First-principles data

With DFT (r2SCAN), we obtain for Ir2Cu2Zn5 in P-1 a nearest neighbours (Ir–Zn) of 2.57 Å and a nearest neighbours (Cu–Zn) of 2.58 Å. With hybrid DFT (HSE06), we obtain for RhCrCs₂S₄ in #15 a theoretical least direct gap of 0.97 eV. With r²SCAN+rVV10, we obtain for Cs6Ho21S34Cl in C2/m a formation energy of -2.4 eV/atom. Calculations on In₉Ni₄Gd₁₁ in #65 with DFT (r2SCAN) yield an electrons per atom (filled shells, Gd 5d) of 2.2, a band centre from the Fermi level (filled shells, Gd 5d) of -1.98 eV, an electrons per atom (filled shells, Gd 4f) of 7.0, a band centre from the Fermi level (filled shells, Gd 4f) of -5.37 eV, an electrons per atom (filled shells, Ni 3d) of 8.9 and a band centre from the Fermi level (filled shells, Ni 3d) of -1.88 eV. With r²SCAN+rVV10, we obtain for Y₂SmTl₃Se₆ in #12 a mean Bader charge (Tl) of 0.58 e, a mean Bader charge (Sm) of 1.86 e, a mean Bader charge (Y) of 1.95 e and a mean Bader charge (Se) of -1.25 e. With r²SCAN+rVV10, we obtain for Lu₂SrSe₄ in #62 a distance to the next valence band of 0.06 eV. With DFT (r2SCAN), we obtain for In₂Cu₂Mg in #164 a mean Bader charge (Mg) of 1.56 e, a mean Bader charge (Cu) of -0.76 e and a mean Bader charge (In) of -0.02 e. Calculations on CrCoFr₂S₄ in #70 with r²SCAN+rVV10 yield a volume of 30 Å³/atom.